Compound, Symmetry, Theory, Result
Zr2Ta3Fe intermetallic, "P6_3/mmc, hexagonal", r²SCAN, magnitude of the Ta spin magnetic moment with spin-orbit coupling 0.15 μB; magnitude of the Fe spin magnetic moment with spin-orbit coupling 1.56 μB; total spin magnetic moment with spin-orbit coupling 0.15 μB per formula unit
BiAlO3 (bismuth aluminum oxide), "Pcca, orthorhombic", r²SCAN, m_h* along b 1.2 m0; hole effective mass along [100] 1.2 m0; hole effective mass along the c axis 1.4 m0
SrPd4Ga6 intermetallic, "P-6m2, hexagonal", r²SCAN, real dielectric function ε_1(633 nm) -15; Im(ε) at 633 nm 16
Sc6MnSn2 intermetallic, "P-62m, hexagonal", r²SCAN, unscreened Drude plasma energy 2.03 eV; lowest principal unscreened plasma frequency 1.20 eV; lowest plasmon energy ħω_pl 13.85 eV; percentage of solar radiation absorbed by an opaque slab 50 %; luminous transmittance T_lum for a 10 nm thin film 31 %; width of the hyperbolic region 0.00 eV
HfNiPtZn, I-4m2, r²SCAN, plasma frequency ω_p 2.39 eV; rms Fermi velocity ⟨v_F²⟩^(1/2) 3.35 ×10⁵ m/s; resistivity–mean free path product (ρλ) 33.7 ×10⁻¹⁶ Ω m²; minimum plasma energy ħω_p 1.67 eV; maximum plasma energy ħω_p 2.68 eV; best-axis ρλ 28.5 ×10⁻¹⁶ Ω m²
Pb2Pu2O7 (lead plutonium oxide), "Cm, monoclinic", r2SCAN+U, average QTAIM atomic volume of Pb 22.3 Å3; average QTAIM atomic volume of Pu 15.2 Å3; average QTAIM atomic volume of O 15.0 Å3
Ba5Au2Zn5, C2/m, r²SCAN, electronic density of states at the Fermi level N(E_F) 0.65 per eV per atom
MgIBr, "P2_1/m, monoclinic", r2SCAN+rVV10 shifted to the HSE06 gap, "photon energy at which the direct absorption coefficient reaches 1 μm⁻¹ 4.90 eV; calculated E_onset − E_g 0.31 eV; photon energy at which the direct absorption coefficient reaches 10 μm⁻¹ 5.64 eV; α_direct at λ = 589 nm 0.00 per μm; ideal solar cell efficiency η (thickness L = 0.5 μm, direct absorption) 0.0 %"